1. molybdenum ditelluride, two-dimensional crystal: PBEsol cell length a 3.359 Å, cell parameter along the b axis 6.318 Å, thickness between the outermost atoms 4.101 Å
2. ruthenium dioxide (P4_2/mnm), P on the O site, 1/16 substitution: MACE-MPA-0 (machine-learned potential) ΔE_sub 2.1 eV
3. SnGeSTe (R3m), (11-20) surface, 6.2 Å film: r2SCAN ionization energy 4.5 eV
4. Cd3HgCl5Br3 (Cm), two-dimensional crystal, 1-layer slab: PBE+D3(BJ) ionization energy 7.4 eV